Calculated properties

compound & system & method & remark & principal ²⁹Si hyperfine value (smallest in size) [MHz] & principal ²⁹Si hyperfine value (middle in size) [MHz] & principal ²⁹Si hyperfine value (largest in size) [MHz] \\
\hline
4H-SiC & beryllium-on-carbon substitution (BeC), 4H polytype, charge +1, spin 3/2, on the quasi-cubic site of C, about C3v symmetry, nucleus: Si with 3 C at 1.87 Å and 1 Be at 2.10 Å, 2.1 Å from the atom with the most spin, mean of 3 alike & HSE06 & this charge is never the stable one; the isotropic part lacks core polarization & -17.7 & -17.8 & -55.4 \\